Simulation summary

Formula, Symmetry, Case, Functional, Remark, Result
geikielite (MgTiO3), R-3, "(11-20) surface, 7.6 Å film", DFT (r2SCAN), -, E_vac − E_VBM 7.14 eV
tetragonal ReK₂I₄Cl₂, I4/mmm, -, SevenNet-0 (machine-learned potential), -, ΔE_f -0.98 eV per atom
monoclinic Cu₂NiPt, Cm, "(010) surface plane, 4.0 Å thick film", DFT-PBEsol, -, DOS near E_F (about ±0.2 eV) 0.929 states/eV per atom; max. atomic spin moment m_s 0.699 μ_B
rhombohedral GaAlIn₂O₆, R3, -, DFT-PBEsol, -, harmonic mean of the directional hole effective masses 1.665 m₀; G_VRH 86.71 GPa; modulus of elasticity (Hill average) 223.9 GPa; C11 348.1 GPa; C12 157.2 GPa; C13 99.29 GPa
RuRhAl2, -, "(110) film, about 10 Å thick, with Ge for the outermost Al", vdW-DF-cx, -, DOS near E_F (about ±0.2 eV) 0.458 states/eV per atom
tetragonal MoPO₅, P4/n, "Sn(P) defect, 1 of 4 replaced", DFT (r2SCAN), doubtful: it includes the strain energy of another functional's geometry, ΔE_sub 4.33 eV
manganese monoboride, -, "film, in (001) orientation,, t ≈ 8 Å, outermost Mn atoms replaced with Cr", DFT-PBE, -, DOS near E_F (about ±0.2 eV) 0.703 states/eV per atom; electron spin polarization in an energy window around E_F 36.07 %; max. atomic spin moment m_s 1.828 μ_B
orthorhombic ordered Sn₀.₅Ge₀.₅Se, Pmc2₁, "two-dimensional (2D) nanosheet, 1 layer thick", rev-vdW-DF2, doubtful, E_vac − E_CBM 3.45 eV
rhombohedral Ti₂NiMnO₆, R3, "v(Ti)[0] defect (3-fold site), 40 atoms per supercell", DFT (LDA), -, total spin magnetic moment of the cell 8 μ_B; max. atomic spin moment m_s 3.978 μ_B
GaAlN2, P3m1, "(11-20) surface, 6.3 Å film", DFT-PBE, -, specific surface energy 1.90 J m⁻²
triclinic NbTaTeSe₇, P1, -, PBE+SOC, doubtful: it includes the strain energy of another functional's geometry, "energy of mixing ΔE_mix (reference states: TaNbTe₈ and TaNbSe₈, both in space group P422) 1.327 meV/atom"
MoSi2-type FeAl2, I4/mmm, "(110) surface, 6.3 Å film", DFT-PBEsol, doubtful, workfunction 4.47 eV